DFT results

Task: estimate the r2SCAN result for C at the asymmetric 61.9° grain boundary (1 -5 5)/(-7 -1 1) (Σ17) in bcc Mo (lowest arrangement found, 5.64 solute atoms per nm²) (remark: a lower structure may exist).
Answer: smallest distance between an carbon atom and any molybdenum atom 2.02 Å, average net Bader charge per C solute atom -1.51 e and mean Voronoi cell volume of solute C 10.5 Å3